At the PBEsol level, InScO3 in R32 (remark: without LO-TO splitting) shows a highest Γ-point phonon frequency of 611 cm^-1.